First-principles data

Q: What does PBEsol on HSE06 geometries give for a Fe(Ga)-Mg(Ga) pair in gallium(III) nitride (charge -1, spin 5/2, about Cs symmetry, nucleus: N with 3 Ga at 1.94 Å and 1 Fe at 1.98 Å, 1.98 Å from the atom with the most spin, mean of 2 alike)?
A: The isotropic ¹⁴N hyperfine coupling a is 4.33 MHz, the axial ¹⁴N hyperfine coupling b (A∥ = a + 2b) is 1.00 MHz, the quadrupole coupling eQVzz/h of ¹⁴N is -0.80 MHz and the net spin on the atom (in its Voronoi cell) is 0.190 electrons.

Task: estimate the PBEsol on HSE06 geometries result for a C(N)-P(Si) pair in sinoite (disilicon dinitride oxide) (charge -1, spin 1/2, about C1 symmetry, nucleus: N with 2 Si at 1.72 to 1.73 Å and 1 P at 1.74 Å, 1.74 Å from the atom with the most spin) (remark: this charge is never the stable one).
Answer: isotropic ¹⁴N hyperfine coupling a 26.8 MHz, axial ¹⁴N hyperfine coupling b (A∥ = a + 2b) 1.53 MHz, quadrupole coupling eQVzz/h of ¹⁴N -2.79 MHz and net spin on the atom (in its Voronoi cell) 0.043 electrons

Q: What does r2SCAN on HSE06 geometries give for Al on Si's site next to Si on N's site in β-Si3N4 [P63/m] (charge +1, spin 1/2, on the N site with 3 Si at a mean 1.73 Å, about C1 symmetry, nucleus: N with 3 Si at 1.72 to 1.73 Å, 3.09 Å from the atom with the most spin) (remark: this charge is never the stable one; in a test radical the isotropic part was over 25% off the all-electron value)?
A: The isotropic ¹⁴N hyperfine coupling a is 11.9 MHz and the axial ¹⁴N hyperfine coupling b (A∥ = a + 2b) is 2.34 MHz.

Q: What does DD-PBE0 on HSE06 geometries give for a Li(Al)-Sc(Al) pair in aluminum nitride (charge 0, spin 1, about Cs symmetry, nucleus: N with 3 Al at 1.88 to 1.91 Å and 1 Li at 2.16 Å, with the most spin, mean of 2 alike)?
A: The isotropic ¹⁴N hyperfine coupling a is 9.91 MHz, the axial ¹⁴N hyperfine coupling b (A∥ = a + 2b) is 17.0 MHz, the quadrupole coupling eQVzz/h of ¹⁴N is 5.37 MHz and the net spin on the atom (in its Voronoi cell) is 0.724 electrons.

Q: What does r2SCAN on HSE06 geometries give for a Ta(Hf)-N(i) pair in monoclinic hafnia [P21/c] (charge +1, spin 1/2, about C1 symmetry, nucleus: N with 1 O at 1.34 Å, 1 Ta at 2.10 Å and 2 Hf at 2.20 to 2.44 Å, part of the defect and with the most spin) (remark: this charge is never the stable one; in a test radical the isotropic part was over 25% off the all-electron value)?
A: The isotropic ¹⁴N hyperfine coupling a is 31.1 MHz and the axial ¹⁴N hyperfine coupling b (A∥ = a + 2b) is 28.7 MHz.

Q: What does HSE06 give for a S(N)-V(B) pair in c-boron nitride (charge -1, spin 1/2, about C3v symmetry, nucleus: N with 3 B at 1.49 to 1.51 Å, 2.35 Å from the atom with the most spin, mean of 3 alike)?
A: The isotropic ¹⁴N hyperfine coupling a is 25.0 MHz, the axial ¹⁴N hyperfine coupling b (A∥ = a + 2b) is 8.76 MHz, the quadrupole coupling eQVzz/h of ¹⁴N is -2.06 MHz, the field-gradient asymmetry η is 0.13, the net spin on the atom (in its Voronoi cell) is 0.156 electrons and the net s spin on the atom (in its PAW sphere) is 0.010 electrons.

Task: estimate the PBEsol on HSE06 geometries result for a N(O)-Li(i) pair in zinc(II) oxide (charge +1, spin 1/2, about Cs symmetry, nucleus: N with 4 Zn at 1.96 to 2.18 Å, part of the defect and with the most spin).
Answer: isotropic ¹⁴N hyperfine coupling a 16.1 MHz, axial ¹⁴N hyperfine coupling b (A∥ = a + 2b) 23.9 MHz, quadrupole coupling eQVzz/h of ¹⁴N 3.99 MHz and net spin on the atom (in its Voronoi cell) 0.528 electrons

Q: What does HSE06 give for an Al(Zr)-N(O) pair in ordered Hf0.5Zr0.5O2 [Pc] (polar orthorhombic phase, Hf and Zr in alternate (001) planes, charge +3, spin 1/2, on the O site with 1 Hf and 2 Zr at a mean 2.11 Å, about C1 symmetry, nucleus: N with 2 O at 1.32 to 1.35 Å and 1 Al at 1.94 Å, part of the defect and with the most spin)?
A: The isotropic ¹⁴N hyperfine coupling a is 44.4 MHz, the axial ¹⁴N hyperfine coupling b (A∥ = a + 2b) is 35.5 MHz, the quadrupole coupling eQVzz/h of ¹⁴N is 4.79 MHz, the field-gradient asymmetry η is 0.48, the net spin on the atom (in its Voronoi cell) is 0.582 electrons and the net s spin on the atom (in its PAW sphere) is 0.022 electrons.